Simulation summary

formula & symmetry & theory & result & measured \\
\hline
BiCuSe2 & R-3m & HSE06 & calculated band gap E_g 0.59 eV & - \\
Au1 Yb1 & Pnma & r²SCAN & magnetic moment 0.00 μ_B/atom & - \\
LiMn2O4 & Fd-3m & r²SCAN & magnetic moment 0.71 μ_B/atom & - \\
Ac1 Nb1 O6 Ra2 & C2/m & DD-r2SCANH with spin-orbit coupling & calculated band gap E_g 5.27 eV & - \\
AgFe3Se5 & P1 & HSE06 & calculated direct gap E_g^dir 1.60 eV; density ρ 4.95 g/cm3 & - \\
monoclinic WO2 & P2_1/c & r²SCAN & elastic shear modulus 141 GPa; Young's modulus 367 GPa & - \\
Cd2O(OH)2 & P-3m1 & r2SCAN+D3 & E_f -1.18 eV atom⁻¹ & - \\
Eu1 P1 Pd1 & P6_3/mmc & r²SCAN & bulk modulus B_0 90 GPa & - \\
Ag2 Cl8 Fe1 Li3 & C2/m & r2SCAN+U & maximum on-site magnetic moment 4.03 μ_B; saturation magnetisation μ_0M_s 0.00 T; ferromagnetic stabilization energy relative to the lowest competing magnetic order -31 meV per magnetic atom & - \\
Ra2BaUO6 & P-1 & r²SCAN & calculated band gap E_g 2.52 eV & - \\
B1 N1 & P6_3mc & r2SCAN+rVV10 & E_f -1.38 eV atom⁻¹ & B1 N1 (hexagonal, P63/mmc): formation enthalpy = -252.3 kJ/mol (300 K) \\
Bi2 I1 Lu1 O4 & P4/mmm & optB86b-vdW & density ρ 8.99 g/cm3; energy relative to competing phases -34 meV atom⁻¹ & - \\